Calculated properties

the aqueous cleavage of the Si-O bond of SiF-O at a bridgehead of the cage Si(OSiH2O)3SiH (a cluster model of SiO2) by H3PO4 (associative pathway, 3 additional explicit waters, etchant concentration 1 mol/L) was studied in r2SCAN-D4/SMD//B3LYP-D4 (remark: this method missed its lab check; the change with temperature is unreliable), where its log10 of the reaction rate per bond in 1/s from the Eyring equation at 80 °C with 1 M etchant equals 2.5 and its log10 of the reaction rate per bond in 1/s from the Eyring equation at 160 °C with 1 M etchant equals 2.4. aqueous H2O attack on the Si-O bond of the SiH(CH3)2-OSiH3 cluster (silylated oxide or low-k film model) (direct reaction in pure water with 3 more waters included explicitly, no intermediate adduct) was studied in ωB97M-V/C-PCM//B3LYP-D4 (remark: this method missed its lab check; the change with temperature is unreliable), where its log10 k (Eyring, per bond, k in s⁻¹, 80 °C, pure water) equals -7.6 and its log10 k (Eyring, per bond, k in s⁻¹, 160 °C, pure water) equals -5.5. Within DLPNO-CCSD(T)/CBS//B3LYP-D4 plus ωB97M-V/SMD solvation, OH⁻-induced splitting of SiF3-OSiH3 (SiO2 model cluster) at its Si–O bond under aqueous conditions (associative pathway, 2 additional explicit waters, etchant concentration 1 mol/L) (remark: this method missed its lab check; the change with temperature is unreliable) is found to have a log10 of the reaction rate per bond in 1/s from the Eyring equation at 80 °C with 1 M etchant of -0.1. Ti-N bond breaking by aqueous H3PO4 etchant on surface-oxidized Ti nitride (surface cluster model TiF3-NH2) (extra explicit waters: 3, etchant: 1 M, path: new group binds to the metal first) was studied in LC-ωPBE-D3(BJ)/SMD//B3LYP-D4 (remark: this method missed its lab check; the change with temperature is unreliable; the metal has fewer neighbors than in many solids, so may react far more easily than its film; the metal may hold too few waters; ωB97M-V's barriers on metals are below measured ones), where its log10 of the reaction rate per bond in 1/s from the Eyring equation at 80 °C with 1 M etchant equals 5.3 and its log10 of the reaction rate per bond in 1/s from the Eyring equation at 160 °C with 1 M etchant equals 6.6. H3PO4 attack on a Ga(OH)2(H2O)-PH2 cluster representing GaP with Ga–P bond rupture in aqueous medium (extra explicit waters: 4, etchant: 1 M, path: new group binds to the metal first) was studied in PBE0-D3(BJ)/SMD//B3LYP-D4 (remark: this method missed its lab check; the change with temperature is unreliable; the metal has fewer neighbors than in many solids, so may react far more easily than its film; the metal may hold too few waters; ωB97M-V's barriers on metals are below measured ones), where its log10 of the reaction rate per bond in 1/s from the Eyring equation at 80 °C with 1 M etchant equals 3.6 and its log10 of the reaction rate per bond in 1/s from the Eyring equation at 160 °C with 1 M etchant equals 5.3. Si nitride Si-N bond cleavage by OH⁻ (SiF3-N(SiH3)2 cluster, aqueous phase) (associative pathway, 6 additional explicit waters, etchant concentration 1 mol/L) was studied in r2SCAN-D4/SMD//B3LYP-D4 (remark: this method missed its lab check; the change with temperature is unreliable; ωB97M-V's Si-N barriers are far below those from measured etch rates), where its log10 of the reaction rate per bond in 1/s from the Eyring equation at 80 °C with 1 M etchant equals 3.1. the aqueous cleavage of the Si-O bond of Si(SiH3)3-OH (a cluster model of silicon) by water (3 further explicit waters, in pure water, associative path) was studied in r2SCAN-D4/SMD//B3LYP-D4 (remark: this method missed its lab check; the change with temperature is unreliable), where its log10 k (Eyring, per bond, k in s⁻¹, 80 °C, pure water) equals -2.0 and its log10 k (Eyring, per bond, k in s⁻¹, 160 °C, pure water) equals -0.9. Within PBE0-D3(BJ)/SMD//B3LYP-D4, the cleavage of the In–O bond by aqueous Cl⁻ in the In(OH)2(H2O)-OIn(OH)2(H2O) cluster model of In2O3 (extra explicit waters: 3, etchant: 1 M, path: new group binds to the metal first) (remark: this method missed its lab check; the change with temperature is unreliable; the metal has fewer neighbors than in many solids, so may react far more easily than its film; the metal may hold too few waters; ωB97M-V's barriers on metals are below measured ones; forms with a further bridge, which can be much lower, were left out) is found to have a log10 of the reaction rate per bond in 1/s from the Eyring equation at 80 °C with 1 M etchant of 7.4. the HF-induced splitting of the Si–N bond in a water-solvated silicon nitride cluster (SiF3-N(SiH3)2) (associative pathway, 4 additional explicit waters, etchant concentration 1 mol/L) was studied in ωB97M-V/C-PCM//B3LYP-D4 (remark: this method missed its lab check; the change with temperature is unreliable; rough, as its top isn't a saddle; ωB97M-V's Si-N barriers are far below those from measured etch rates), where its log10 of the reaction rate per bond in 1/s from the Eyring equation at 80 °C with 1 M etchant equals 5.0. Within ωB97M-V/C-PCM//B3LYP-D4, the aqueous cleavage of the Si-O bond of Si(OSiH3)2(CH3)-OSiH3 (a cluster model of a low-k organosilicate) by water (helped by acetic acid) (3 further explicit waters, etchant at 1 mol/L, associative path) (remark: this method missed its lab check; the change with temperature is unreliable) is found to have a log10 of the reaction rate per bond in 1/s from the Eyring equation at 80 °C with 1 M etchant of -3.3. the aqueous-phase F⁻ attack that cleaves the Si–N bond of the SiN_x model cluster SiF3-N(SiH3)2 (no additional explicit H2O molecules, 1 mol/L etchant, associative route) was studied in DLPNO-CCSD(T)/CBS//B3LYP-D4 plus ωB97M-V/SMD solvation (remark: this method missed its lab check; the change with temperature is unreliable; rough, as its top isn't a saddle; with so few waters the barrier may be far off; ωB97M-V's Si-N barriers are far below those from measured etch rates), where its log10 of the reaction rate per bond in 1/s from the Eyring equation at 80 °C with 1 M etchant equals -10.0. Within r2SCAN-D4/SMD//B3LYP-D4, the aqueous oxidation of the Si-Si bond of SiH(OSiH3)2-SiH3 (a cluster model of silicon's native oxide) by H2SO5 (3 additional explicit water molecules, 1 M preassociated etchant, single-step oxidation) (remark: this method missed its lab check; the change with temperature is unreliable) is found to have a log10 k (Eyring, per bond, k in s⁻¹, 80 °C, 1 M preassociated etchant) of -0.9 and a log10 k (Eyring, per bond, k in s⁻¹, 130 °C, 1 M preassociated etchant) of -0.4. the oxidation of the Ge–Ge bond in the germanium cluster model Ge(GeH3)(OH)2–GeH3 by peracetic acid in aqueous solution (3 additional explicit water molecules, 1 M etchant, stepwise oxidation) was studied in r2SCAN-D4/SMD//B3LYP-D4 (remark: this method missed its lab check; the change with temperature is unreliable; B3LYP-D4 and ωB97M-V disagree, so the saddle may be misplaced; ωB97M-V's barriers for Ge and SiGe are far above those from measured etch rates), where its log10 of the reaction rate per bond in 1/s from the Eyring equation at 80 °C with 1 M etchant equals 1.7. Within ωB97M-V/C-PCM//B3LYP-D4, HF2⁻-induced rupture of the Si–H bond of SiH2(OH)-H in aqueous media (associative pathway, 3 additional explicit waters, etchant concentration 1 mol/L) (remark: this method missed its lab check; the change with temperature is unreliable) is found to have a log10 of the reaction rate per bond in 1/s from the Eyring equation at 80 °C with 1 M etchant of 3.8. the cleavage of the Ge–F bond in Ge(OH)3-F by aqueous HF (associative pathway, 3 additional explicit waters, etchant concentration 1 mol/L) was studied in PBE0-D3(BJ)/SMD//B3LYP-D4 (remark: this method missed its lab check; the change with temperature is unreliable), where its log10 of the reaction rate per bond in 1/s from the Eyring equation at 80 °C with 1 M etchant equals 7.4. the aqueous cleavage of the Hf-O bond of Hf(OH)3-OTi(OH)3 (a cluster model of doped or mixed HfO2) by F⁻ (extra explicit waters: 3, etchant: 1 M, path: new group binds to the metal first) was studied in ωB97M-V/C-PCM//B3LYP-D4 (remark: this method missed its lab check; the change with temperature is unreliable; the metal has fewer neighbors than in many solids, so may react far more easily than its film; the metal may hold too few waters; ωB97M-V's barriers on metals are below measured ones; forms with a further bridge, which can be much lower, were left out), where its log10 of the reaction rate per bond in 1/s from the Eyring equation at 80 °C with 1 M etchant equals 3.0. Si–Si bond rupture in aqueous medium with F⁻ as the etching species (silicon represented by the cluster SiH2(SiH3)–SiH3) (associative pathway, 6 additional explicit waters, etchant concentration 1 mol/L) was studied in ωB97M-V/C-PCM//B3LYP-D4 (remark: this method missed its lab check; the change with temperature is unreliable), where its log10 of the reaction rate per bond in 1/s from the Eyring equation at 80 °C with 1 M etchant equals -2.9. Within ωB97M-V/C-PCM//B3LYP-D4, hydrolytic cleavage of the silicon–oxygen bond of the SiO2 model compound Si(OH)3-OSi(OSiH3)3 facilitated by aqueous H3PO4 (associative pathway, 3 additional explicit waters, etchant concentration 1 mol/L) (remark: this method missed its lab check; the change with temperature is unreliable) is found to have a log10 of the reaction rate per bond in 1/s from the Eyring equation at 80 °C with 1 M etchant of 1.6 and a log10 of the reaction rate per bond in 1/s from the Eyring equation at 160 °C with 1 M etchant of 1.6. Within PBE0-D3(BJ)/SMD//B3LYP-D4, Si nitride Si-N bond cleavage by OH⁻ (Si(OH)3-NH2 cluster, aqueous phase) (associative pathway, 6 additional explicit waters, etchant concentration 1 mol/L) (remark: this method missed its lab check; the change with temperature is unreliable; ωB97M-V's Si-N barriers are far below those from measured etch rates) is found to have a log10 of the reaction rate per bond in 1/s from the Eyring equation at 80 °C with 1 M etchant of 5.0. Si-Si oxidation in the Si(OH)3-SiH2F silicon cluster model by H2O2(aq) (3 additional explicit water molecules, 1 M etchant, stepwise oxidation) was studied in r2SCAN-D4/SMD//B3LYP-D4 (remark: this method missed its lab check; the change with temperature is unreliable), where its log10 of the reaction rate per bond in 1/s from the Eyring equation at 80 °C with 1 M etchant equals 6.9. Within ωB97M-V/C-PCM//B3LYP-D4, the cleavage of the Ti–O bond by aqueous F⁻ in the TiF3-OTi(OH)3 cluster model of TiO2 (extra explicit waters: 3, etchant: 1 M, path: new group binds to the metal first) (remark: this method missed its lab check; the change with temperature is unreliable; the metal has fewer neighbors than in many solids, so may react far more easily than its film; the metal may hold too few waters; ωB97M-V's barriers on metals are below measured ones; forms with a further bridge, which can be much lower, were left out) is found to have a log10 of the reaction rate per bond in 1/s from the Eyring equation at 80 °C with 1 M etchant of 3.0. the cleavage of the Si–Ge bond by aqueous F⁻ in the SiH2(GeH3)-GeH3 cluster model of SiGe (associative pathway, 6 additional explicit waters, etchant concentration 1 mol/L) was studied in ωB97M-V/C-PCM//B3LYP-D4 (remark: this method missed its lab check; the change with temperature is unreliable; ωB97M-V's barriers for Ge and SiGe are far above those from measured etch rates), where its log10 of the reaction rate per bond in 1/s from the Eyring equation at 80 °C with 1 M etchant equals 1.7. OH⁻-induced rupture of the Si–F bond of Si(OH)3-F in aqueous media (associative pathway, 2 additional explicit waters, etchant concentration 1 mol/L) was studied in r2SCAN-D4/SMD//B3LYP-D4 (remark: this method missed its lab check; the change with temperature is unreliable), where its log10 of the reaction rate per bond in 1/s from the Eyring equation at 80 °C with 1 M etchant equals 5.9. the aqueous cleavage of the Si-O bond of Si(OH)3-OSi(OH)2F (a cluster model of SiO2) by HF with H3O⁺ (3 further explicit waters, etchant at 1 mol/L, its parts already together, associative path) was studied in ωB97M-V/C-PCM//B3LYP-D4 (remark: this method missed its lab check; the change with temperature is unreliable; a lower path may exist), where its log10 k (Eyring, per bond, k in s⁻¹, 80 °C, 1 M preassociated etchant) equals 1.3. Within r2SCAN-D4/SMD//B3LYP-D4, the cleavage of the Si–Ge bond by aqueous F⁻ in the Si(OH)3-Ge(SiH3)3 cluster model of SiGe (associative pathway, 3 additional explicit waters, etchant concentration 1 mol/L) (remark: this method missed its lab check; the change with temperature is unreliable; ωB97M-V's barriers for Ge and SiGe are far above those from measured etch rates) is found to have a log10 of the reaction rate per bond in 1/s from the Eyring equation at 80 °C with 1 M etchant of 5.7. the aqueous cleavage of the Ti-O bond of Ti(OH)3-OTi(OH)3 (a cluster model of TiO2) by NH2OH (by its O) (3 further explicit waters, etchant at 1 mol/L, a path on which the metal first binds the new group) was studied in PBE0-D3(BJ)/SMD//B3LYP-D4 (remark: this method missed its lab check; the change with temperature is unreliable; the metal has fewer neighbors than in many solids, so may react far more easily than its film; the metal may hold too few waters; ωB97M-V's barriers on metals are below measured ones; forms with a further bridge, which can be much lower, were left out), where its log10 of the reaction rate per bond in 1/s from the Eyring equation at 80 °C with 1 M etchant equals 4.7. Zr-N bond breaking by aqueous HCl etchant on surface-oxidized Zr nitride (surface cluster model ZrF3-NH2) (3 more waters included explicitly, 1 mol dm⁻³ etchant with its components already associated, metal first takes up the new ligand) was studied in r2SCAN-D4/SMD//B3LYP-D4 (remark: this method missed its lab check; the change with temperature is unreliable; the metal has fewer neighbors than in many solids, so may react far more easily than its film; the metal may hold too few waters; ωB97M-V's barriers on metals are below measured ones), where its log10 k (Eyring, per bond, k in s⁻¹, 80 °C, 1 M preassociated etchant) equals 6.0. the cleavage of the Si–Si bond in the Si cluster model SiF3-SiH2F by HF in water (associative pathway, 3 additional explicit waters, etchant concentration 1 mol/L) was studied in DLPNO-CCSD(T)/CBS//B3LYP-D4 plus ωB97M-V/SMD solvation (remark: this method missed its lab check; the change with temperature is unreliable), where its log10 of the reaction rate per bond in 1/s from the Eyring equation at 80 °C with 1 M etchant equals -5.2. Within ωB97M-V/C-PCM//B3LYP-D4, the cleavage of the Ga–O bond by aqueous F⁻ in the GaF2(H2O)-OGa(OH)2(H2O) cluster model of Ga2O3 (extra explicit waters: 3, etchant: 1 M, path: new group binds to the metal first) (remark: this method missed its lab check; the change with temperature is unreliable; the metal has fewer neighbors than in many solids, so may react far more easily than its film; the metal may hold too few waters; ωB97M-V's barriers on metals are below measured ones; forms with a further bridge, which can be much lower, were left out) is found to have a log10 of the reaction rate per bond in 1/s from the Eyring equation at 80 °C with 1 M etchant of 6.5. H2O2/F⁻ oxidation of the Ge-Ge bond in Ge(GeH3)3-GeH3, a cluster model of germanium, in water (3 additional explicit water molecules, 1 M preassociated etchant, single-step oxidation) was studied in LC-ωPBE-D3(BJ)/SMD//B3LYP-D4 (remark: this method missed its lab check; the change with temperature is unreliable; ωB97M-V's barriers for Ge and SiGe are far above those from measured etch rates), where its log10 k (Eyring, per bond, k in s⁻¹, 80 °C, 1 M preassociated etchant) equals -16.2. Within ωB97M-V/C-PCM//B3LYP-D4, the cleavage of the Ge–Si bond by aqueous F⁻ in the GeH2(SiH3)-SiH3 cluster model of SiGe (no added explicit water, 1 mol L⁻¹ etchant, direct reaction path bypassing any adduct) (remark: this method missed its lab check; the change with temperature is unreliable; rough, as its top isn't a saddle; with so few waters the barrier may be far off; ωB97M-V's barriers for Ge and SiGe are far above those from measured etch rates) is found to have a log10 of the reaction rate per bond in 1/s from the Eyring equation at 80 °C with 1 M etchant of -2.1. Within LC-ωPBE-D3(BJ)/SMD//B3LYP-D4, the aqueous cleavage of the Ge-O bond of Ge(GeH3)(OH)2-OGeH3 (a cluster model of germanium's native oxide) by HF (3 further explicit waters, etchant at 1 mol/L, associative path) (remark: this method missed its lab check; the change with temperature is unreliable) is found to have a log10 of the reaction rate per bond in 1/s from the Eyring equation at 80 °C with 1 M etchant of 2.8.